First-principles data

According to r²SCAN+rVV10, ZnO(11-20) on Y2MoO6(100) has a W_sep of 1.67 J m⁻², a shortest interatomic distance across the interface of 1.92 angstrom and a dipole-induced potential shift at the interface of 0.358 eV. According to r²SCAN+rVV10 with HSE06 band edges, P63mc BeO(10-10) on P212121 BaSiO3(001) has an Ev(film) - Ev(substrate) of -0.286 eV and an Ec(film) - Ec(substrate) of 2.85 eV. According to r2SCAN, the CaSi/ZnSe(110) interface has an interface energy E_int of -1.74 J m⁻². According to HSE06+SOC, the interface of Zn0.6875Hg0.3125Se with Cd0.375Zn0.625Se grown on Cd0.375Zn0.625Se(001) has an Ec(second layer) - Ec(first layer) of 0.352 eV, an Ev(first layer) - Ev(second layer) of 0.224 eV, a computed band gap of the first layer of 1.28 eV and a computed band gap of the second layer of 1.85 eV. At the r²SCAN+rVV10 level, hexagonal ZnS(0001)A [4H polytype] on cubic C(111) shows a shortest interatomic distance across the interface of 1.90 angstrom. According to r²SCAN+rVV10 with HSE06 band edges, P-4m2 AlInAs2(001) [zincblende (100)] on I-4 InPS4(100) has an Ev(film) - Ev(substrate) of 2.01 eV and an Ec(film) - Ec(substrate) of -0.0556 eV. According to r²SCAN+rVV10 with HSE06 band edges, TiN(100) on an AgCoO2(10-10) substrate (remark: this method failed a lab check: a barrier's change between two metals on one substrate) has an n-type Schottky barrier of 0.869 eV and a p-type Schottky barrier of 1.93 eV. At the r²SCAN+rVV10 level, MnAl(001) on TiC(100) shows a W_sep of 2.86 J m⁻² and a shortest interatomic distance across the interface of 2.05 angstrom. At the r²SCAN+rVV10 with HSE06 band edges level, AlTi4N3(0001) on a NdAlO3(10-11) substrate (remark: this method failed a lab check: a barrier's change between two metals on one substrate; 4f levels left out) shows an n-type Schottky barrier of 1.66 eV and a p-type Schottky barrier of 4.01 eV. According to r²SCAN+rVV10, Zr5Si3(10-10) on hexagonal NbN(10-11) has a W_sep of 3.42 J m⁻², a shortest interatomic distance across the interface of 2.34 angstrom and a Φ(film) − Φ(substrate) of -0.0984 eV. According to r²SCAN+rVV10, InTaO4(010) on 4H SiC(11-20) has a W_sep of 3.32 J m⁻², a shortest interatomic distance across the interface of 1.67 angstrom and a dipole-induced potential shift at the interface of 0.196 eV. According to r²SCAN+rVV10, Rh(111) on LaCu2(0001) has a W_sep of 3.71 J m⁻², a shortest interatomic distance across the interface of 2.41 angstrom and a Φ(film) − Φ(substrate) of 2.35 eV. At the r²SCAN+rVV10 level, AlSb(110) on CoSb3(110) shows a shortest interatomic distance across the interface of 2.39 angstrom. At the r²SCAN+rVV10 with HSE06 band edges level, MgB2(10-11) on a Ca2SnO4(111) substrate (remark: this method failed a lab check: a barrier's change between two metals on one substrate) shows an n-type Schottky barrier of 0.915 eV and a p-type Schottky barrier of 3.56 eV. According to r²SCAN with HSE06 band edges, the Tm/GaP(001) interface (remark: this method failed a lab check: a barrier's change between two contacts on one III–V crystal; this method failed a lab check: a barrier's change between two nitrides or other such compounds on Si or Ge; 4f levels left out) has an n-type Schottky barrier of 1.01 eV and a p-type Schottky barrier of 1.22 eV. At the r²SCAN+rVV10 level, ZrSi2(001) on BaAgP(11-20), lattice match 4 (remark: this method failed a lab check: work of separation) shows a W_sep of 1.78 J m⁻².